First-principles data

AlSb (space group #223) / DD-r2SCANH with spin-orbit coupling / E_g^dir − E_g (DD-r2SCANH) 0.13 eV
AlSiCN (space group P3m1) / DD-r2SCANH / E_g^dir − E_g (DD-r2SCANH) 0.99 eV
luzonite Ga3AlAs4 (space group P-43m) / DD-r2SCANH with spin-orbit coupling / E_g^dir − E_g (DD-r2SCANH) 0.00 eV
alphaII-VO(PO4) / DD-r2SCANH / E_g^dir − E_g (DD-r2SCANH) 0.07 eV
2H-CuGaO2 (space group #194) / DD-r2SCANH with spin-orbit coupling / E_g^dir − E_g (DD-r2SCANH) 1.29 eV
KTlGa2Te3 (space group #10) / DD-r2SCANH with spin-orbit coupling / E_g^dir − E_g (DD-r2SCANH) 0.02 eV
RbTaO3 (space group #227) / DD-r2SCANH with spin-orbit coupling / E_g^dir − E_g (DD-r2SCANH) 0.12 eV
RbSrBiO3 (space group #198) / DD-r2SCANH with spin-orbit coupling / E_g^dir − E_g (DD-r2SCANH) 0.02 eV
KVMoO6 (space group Cc) / DD-r2SCANH with spin-orbit coupling / E_g^dir − E_g (DD-r2SCANH) 0.33 eV
BaPbF6 (space group R-3) / DD-r2SCANH with spin-orbit coupling / E_g^dir − E_g (DD-r2SCANH) 0.27 eV
Tl2GaAlTe4 (space group #121) / DD-r2SCANH with spin-orbit coupling / E_g^dir − E_g (DD-r2SCANH) 0.01 eV
CsInTe2 (space group #15) / DD-r2SCANH with spin-orbit coupling / E_g^dir − E_g (DD-r2SCANH) 0.36 eV
TeSeO4 (space group P21) / DD-r2SCANH with spin-orbit coupling / E_g^dir − E_g (DD-r2SCANH) 0.21 eV
ZnBeSi2N4 (space group I-4) / DD-r2SCANH with spin-orbit coupling / E_g^dir − E_g (DD-r2SCANH) 0.17 eV
ZnGeN2 (space group #115) / DD-r2SCANH with spin-orbit coupling / E_g^dir − E_g (DD-r2SCANH) 0.00 eV
AgC4N3 (space group Ima2) / DD-r2SCANH with spin-orbit coupling / E_g^dir − E_g (DD-r2SCANH) 0.07 eV